## rutile TiO$_2$, Pt substitutional on Ti ($\mathrm{Pt_{Ti}}$), charge -1, spin 1/2, about D2h symmetry, nucleus: Ti with 6 O at 1.91 to 2.01 Å, 2.95 Å from the atom with the most spin, mean of 2 alike
HSE06 results
remark: hardly checked against measurements for such a metal; much of the isotropic part may be the PAW potential's error; the orbital term is left out, and may be large
⁴⁷Ti Fermi contact term a$_{iso}$: 1.24 MHz